Calculated properties

tetragonal Hf4C3N (P4/mmm), (110) face, 6.9 Å film; GGA-PBEsol; surface energy: 1.9 J/m²
tetragonal LaCuNiGe2 (P4/nmm), (100) face, 8.4 Å film; HSE06 hybrid DFT (remark: doubtful: it includes the strain energy of another functional's geometry); surface energy: 1.4 J/m²
tetragonal Sc4PdAg3 (P4/mmm), (110) face, 9.4 Å film; GGA-PBEsol; work function: 3.6 eV
HfS2, Ti substituting for Hf in a sheet, 25% Ti; GGA-PBEsol; electron affinity: 5.5 eV
monoclinic TaNb2MoAs8 (Pm); r2SCAN meta-GGA; density of states within about 0.4 eV of the Fermi level: 0.312 states/eV per atom; energy of mixing from TaNbAs4 and NbMoAs4 in the P2/m structure: 7.233 meV/atom
cubic Sc6Ga2N (Fm-3m), (111) face, 5.0 Å film; SOGGA; work function: 3.9 eV
VTlF2, film, in (11-20) orientation,, about 10 Å thick (on the ordered crystal's own axes); r2SCAN meta-GGA; magnetic moment: 0.8 μB per atom
monoclinic RbGeBr2I (P21/m), V_Rb× defect, 30-atom cell; DD-r2SCANH; calculated widest gap near the Fermi level: 2.095 eV; calculated gap between filled and empty levels: 1.997 eV; net spin moment of the cell: 1 μB; largest spin moment on one atom: 0.172 μB
trigonal Nb2V2CN3 (P3m1); SevenNet-l3i5 (machine-learned potential); bulk modulus: 315 GPa
hexagonal SrGa5 (P6/mmm), (11-20) face, 9.1 Å film; r2SCAN+SOC (remark: doubtful); density of states within about 0.2 eV of the Fermi level: 0.472 states/eV per atom
orthorhombic Ba2La2Co4O11 (Pmmm), V_Ba× defect, 38-atom cell; GGA-PBEsol; density of states within about 0.4 eV of the Fermi level: 0.661 states/eV per atom; spin polarisation near the Fermi level: -55.55 %; net spin moment of the cell: 15.6 μB; largest spin moment on one atom: 1.839 μB
triclinic Hf3Ge (P1), V_Ge× defect, 32-atom cell, Ge-rich; PET-MAD-S 1.6 (machine-learned potential); formation energy: 3.6 eV